First-principles data

optB88-vdW//rev-vdW-DF2 predicts that O₃ on the (101̄5) surface of ruthenium precovered with 8.9 oxygen atoms per nm² (lateral cell area: 1.35 nm²) (remark: the same calculation in rev-vdW-DF2 missed its lab check on clean surfaces; an adsorbed state may be short-lived; it may split as it lands; the search may have missed a lower arrangement of the layer) has a binding energy to the surface (negative if bound) of -2.66 eV and a ΔΔE_ads vs. clean surface (positive = weaker binding) of 1.42 eV.